Relaxed structures from a DFT study of Hf on In's site next to interstitial O in In2O3 (Ia-3)

They can include metastable forms and reference structures, such as a clean host or a free molecule. Learned potentials proposed many of the starting structures, and made any amorphous part.

A periodic cell (HfIn63O97, charge -1), relaxed in DD-r2SCAN (23.2% exact exchange):
161
Lattice="-10.079 0 10.079 -10.079 0 -10.079 0 -10.079 -10.079" pbc="T T T"
In -10.405 -10.057 -17.65
O -8.894 -8.994 -16.645
O -11.635 -8.879 -16.221
In -10.087 -7.557 -15.443
In -7.544 -9.749 -15.097
O -13.565 -8.878 -13.998
O -8.977 -8.52 -13.916
O -11.199 -6.594 -13.92
O -6.226 -8.979 -13.532
In -14.782 -10.072 -12.586
In -9.755 -10.066 -12.598
In -7.554 -7.562 -12.589
In -12.614 -7.542 -12.583
In -10.424 -5.033 -12.603
O -11.281 -8.96 -11.633
O -8.891 -6.136 -11.638
O -14.019 -8.517 -11.254
O -3.932 -8.521 -11.264
O -6.141 -6.593 -11.265
O -11.174 -3.47 -11.278
O -8.531 -8.873 -11.178
O -11.632 -6.221 -11.179
In -10.079 -7.552 -10.415
In -12.599 -9.728 -10.07
In -2.522 -9.747 -10.086
In -7.551 -5.384 -10.077
In -12.551 -4.669 -10.082
In -15.136 -7.599 -9.705
In -5.038 -7.561 -9.735
In -10.057 -2.518 -9.735
O -16.691 -8.956 -8.961
O -6.604 -8.843 -8.978
O -13.578 -6.158 -8.964
O -3.487 -6.23 -8.973
O -8.496 -3.85 -8.984
O -11.595 -1.159 -8.974
O -11.191 -8.507 -8.883
O -1.088 -8.492 -8.889
O -8.971 -6.596 -8.889
O -13.806 -3.415 -8.863
O -13.922 -8.971 -8.508
O -3.835 -8.968 -8.515
O -6.228 -6.142 -8.519
O -11.197 -3.92 -8.516
O -8.878 -1.107 -8.518
O -16.152 -6.425 -8.253
Hf -14.866 -4.91 -7.715
In -7.556 -7.56 -7.558
In -2.518 -7.552 -7.561
In -9.718 -5.046 -7.558
In -4.697 -5.041 -7.565
In -7.552 -2.529 -7.565
In -5.366 -10.066 -7.546
In -17.655 -7.615 -7.518
In -12.618 -7.538 -7.549
In -12.527 -2.483 -7.528
O -8.887 -8.974 -6.593
O -11.269 -6.145 -6.598
O -1.199 -6.141 -6.591
O -6.231 -3.948 -6.625
O -13.908 -1.09 -6.564
O -16.256 -4.023 -6.437
O -14.047 -6.535 -6.259
O -11.638 -8.89 -6.15
O -16.215 -8.583 -6.184
O -6.147 -8.534 -6.218
O -3.941 -6.601 -6.223
O -13.598 -3.859 -6.211
O -8.975 -3.482 -6.244
O -11.158 -1.526 -6.219
O -18.63 -6.245 -6.12
O -8.518 -6.236 -6.144
O -3.485 -3.854 -6.148
O -6.601 -1.207 -6.147
In -10.083 -7.563 -5.376
In -5.034 -2.52 -5.401
In -15.122 -2.509 -5.345
In -7.554 -9.768 -5.053
In -12.626 -5.374 -5.061
In -7.558 -4.696 -5.052
In -2.529 -5.376 -5.036
In -17.659 -4.715 -5.012
In -12.597 -0.32 -5.026
In -15.112 -7.553 -4.714
In -5.049 -7.56 -4.691
In -10.094 -2.531 -4.708
O -11.673 -3.845 -3.955
O -8.554 -1.179 -3.962
O -13.565 -8.89 -3.93
O -8.967 -8.525 -3.853
O -11.196 -6.591 -3.858
O -16.679 -6.239 -3.922
O -6.606 -6.238 -3.929
O -1.565 -3.845 -3.932
O -6.152 -3.475 -3.929
O -3.933 -1.557 -3.854
O -16.221 -3.471 -3.803
O -14.015 -1.546 -3.833
O -6.234 -8.974 -3.473
O -13.933 -6.146 -3.487
O -3.862 -6.138 -3.478
O -18.979 -3.928 -3.484
O -8.929 -3.936 -3.532
O -11.28 -1.101 -3.483
In -7.587 -2.485 -2.586
In -9.741 -10.073 -2.524
In -12.599 -7.561 -2.519
In -7.563 -7.546 -2.493
In -15.461 -5.042 -2.517
In -10.418 -5.043 -2.522
In -5.406 -5.029 -2.541
In -17.639 -2.52 -2.514
In -12.605 -2.518 -2.518
In -2.545 -2.513 -2.502
In -4.706 -0.026 -2.49
O -11.263 -8.966 -1.551
O -8.894 -6.142 -1.552
O -13.933 -3.934 -1.556
O -16.306 -1.107 -1.555
O -6.248 -1.131 -1.553
O -3.88 -3.944 -1.529
O -6.729 -3.881 -1.359
O -11.199 -3.479 -1.204
O -19.051 -1.558 -1.195
O -9.004 -1.525 -1.213
O -8.521 -8.897 -1.106
O -6.152 -6.586 -1.119
O -11.64 -6.226 -1.106
O -16.678 -3.852 -1.1
O -13.561 -1.183 -1.097
O -3.502 -1.205 -1.088
In -10.049 -7.532 -0.333
In -5.146 -2.645 -0.273
In -15.121 -2.526 -0.343
In -12.604 -4.699 -0.001
In -17.639 -0.358 -0.004
In -7.559 -0.322 -0.001
In -7.484 -5.287 0.052
In -10.11 -2.491 0.322
O -6.088 -4.054 1.082
O -8.695 -3.85 1.059
O -11.642 -1.176 1.111
O -8.897 -6.583 1.196
O -14.026 -3.482 1.187
O -16.215 -1.578 1.189
O -6.104 -1.418 1.177
O -8.866 -1.119 1.545
O -11.328 -3.942 1.568
In -7.436 -2.657 2.376
In -9.756 -5.035 2.515
In -12.605 -2.521 2.518
In -15.464 -0.016 2.523
In -10.397 -0.009 2.514
O -13.923 -1.107 3.479
O -8.929 -3.49 3.821
O -11.182 -1.558 3.846
O -6.589 -1.238 3.908
In -12.596 -0.34 5.046
In -10.065 -2.524 5.353
O -8.521 -1.194 6.145
O -11.264 -1.112 6.595

A periodic cell (HfIn63O97, charge +2, net moment 1 μB), relaxed in r2SCAN:
161
Lattice="-10.1569 0 10.1569 -10.1569 0 -10.1569 0 -10.1569 -10.1569" pbc="T T T"
O -9.006 -9.11 -16.748
O -11.739 -8.952 -16.354
In -10.185 -7.622 -15.552
In -7.601 -9.819 -15.204
O -13.665 -8.955 -14.116
O -9.04 -8.576 -14.03
O -11.281 -6.636 -14.028
O -6.272 -9.033 -13.664
In -4.733 -10.155 -12.698
In -9.812 -10.147 -12.69
In -12.685 -7.616 -12.705
In -7.618 -7.613 -12.687
In -10.5 -5.075 -12.691
O -11.352 -9.033 -11.725
O -8.964 -6.186 -11.721
O -14.107 -8.599 -11.379
O -3.966 -8.59 -11.357
O -6.192 -6.644 -11.357
O -11.272 -3.508 -11.353
O -8.585 -8.951 -11.266
O -11.74 -6.284 -11.25
In -10.147 -7.613 -10.495
In -12.674 -9.822 -10.167
In -2.545 -9.807 -10.161
In -7.615 -5.419 -10.154
In -12.673 -4.731 -10.167
In -15.206 -7.694 -9.869
In -5.08 -7.618 -9.813
In -10.14 -2.542 -9.819
O -16.808 -8.922 -9.052
O -11.713 -1.189 -9.059
O -6.64 -8.972 -9.035
O -11.282 -8.579 -8.961
O -1.101 -8.573 -8.951
O -9.041 -6.644 -8.95
O -3.514 -6.278 -9.035
O -13.778 -6.22 -9.013
O -8.583 -3.873 -9.038
O -14.097 -3.505 -8.879
O -16.443 -5.22 -8.827
O -14.038 -9.021 -8.592
O -3.872 -9.048 -8.587
O -6.278 -6.199 -8.587
O -11.363 -3.963 -8.58
O -8.954 -1.101 -8.592
O -16.282 -6.372 -8.096
In -5.417 -10.155 -7.621
In -17.94 -7.77 -7.621
In -12.682 -7.63 -7.619
In -7.613 -7.618 -7.616
In -2.549 -7.61 -7.613
In -9.803 -5.076 -7.611
In -4.743 -5.077 -7.615
In -12.641 -2.479 -7.612
In -7.618 -2.532 -7.609
In -10.521 -0.007 -7.626
Hf -14.73 -4.963 -7.529
O -11.367 -6.193 -6.657
O -8.959 -9.04 -6.65
O -1.193 -6.193 -6.643
O -16.336 -3.999 -6.649
O -6.283 -3.961 -6.646
O -14.034 -1.123 -6.637
O -16.371 -8.572 -6.294
O -6.193 -8.597 -6.268
O -14.116 -6.563 -6.299
O -3.966 -6.641 -6.263
O -9.044 -3.506 -6.27
O -11.262 -1.555 -6.264
O -11.732 -8.958 -6.195
O -18.752 -6.306 -6.231
O -8.585 -6.277 -6.18
O -13.631 -3.87 -6.178
O -3.512 -3.877 -6.193
O -6.642 -1.189 -6.189
In -10.146 -7.626 -5.422
In -15.244 -2.478 -5.383
In -5.076 -2.541 -5.421
In -7.622 -9.82 -5.085
In -2.55 -5.413 -5.073
In -17.788 -4.765 -5.074
In -7.618 -4.737 -5.064
In -12.683 -0.328 -5.062
In -12.652 -5.439 -5.038
In -15.245 -7.615 -4.746
In -5.078 -7.616 -4.73
In -10.147 -2.533 -4.727
O -13.675 -8.951 -3.984
O -16.805 -6.278 -3.969
O -11.734 -3.867 -3.969
O -1.574 -3.88 -3.955
O -8.59 -1.188 -3.962
O -9.039 -8.605 -3.882
O -11.272 -6.666 -3.883
O -6.649 -6.281 -3.912
O -16.357 -3.518 -3.912
O -6.188 -3.512 -3.885
O -14.107 -1.565 -3.87
O -3.963 -1.57 -3.873
O -6.269 -9.051 -3.507
O -14.04 -6.197 -3.529
O -3.887 -6.189 -3.485
O -19.119 -3.973 -3.523
O -8.963 -3.957 -3.494
O -11.351 -1.114 -3.502
In -10.542 -5.066 -2.565
In -7.61 -2.503 -2.566
In -7.607 -7.659 -2.54
In -12.707 -7.628 -2.541
In -15.575 -5.082 -2.539
In -5.421 -5.074 -2.526
In -17.778 -2.546 -2.548
In -12.69 -2.531 -2.524
In -2.54 -2.535 -2.535
In -14.888 -0.011 -2.545
O -9.028 -6.252 -1.672
O -11.362 -9.054 -1.576
O -14.038 -3.961 -1.577
O -16.431 -1.122 -1.577
O -6.272 -1.103 -1.562
O -3.894 -3.96 -1.515
O -6.67 -3.852 -1.164
O -11.276 -3.513 -1.195
O -19.195 -1.577 -1.208
O -9.044 -1.561 -1.199
O -8.587 -8.97 -1.113
O -6.251 -6.623 -1.078
O -11.738 -6.278 -1.121
O -16.807 -3.88 -1.131
O -13.665 -1.194 -1.109
O -3.51 -1.206 -1.102
In -10.18 -7.642 -0.365
In -15.238 -2.541 -0.343
In -5.08 -2.532 -0.34
In -7.848 -5.314 -0.223
In -12.708 -4.74 0.002
In -17.772 -0.357 -0.012
In -7.62 -0.34 -0.002
In -10.188 -2.504 0.337
O -8.974 -6.633 1.14
O -8.645 -3.853 1.089
O -11.734 -1.189 1.128
O -14.127 -3.507 1.197
O -6.191 -1.601 1.204
O -16.349 -1.543 1.197
O -11.364 -3.964 1.571
O -8.958 -1.105 1.571
In -9.824 -5.082 2.53
In -12.703 -2.543 2.544
In -7.629 -2.532 2.527
In -10.499 0 2.548
In -15.573 0.001 2.553
O -14.031 -1.108 3.51
O -8.993 -3.53 3.87
O -11.261 -1.581 3.879
O -6.651 -1.214 3.951
In -12.692 -0.349 5.083
In -10.153 -2.548 5.415
O -8.583 -1.211 6.183
O -11.354 -1.122 6.644
In -9.816 -0.013 7.609
